According to PBE0-D3(BJ)//ωB97X-D3(BJ), the gas-phase ligand exchange SiHCl3 + Al(N(CH3)2)3 → SiCl3N(CH3)2 + AlH(N(CH3)2)2 (remark: not checked against measurements) has an enthalpy of reaction at 298 K of -1.1 kJ mol⁻¹.